DFT results

With RPBE on r2SCAN geometries, we obtain for Ir migration by the interstitial mechanism in Zr (P63/mmc) (remark: not checked against measurements; a lower path may be missing) a transition-state solution energy of Ir, highest saddle, vs. elemental bulk Ir of 0.50 eV.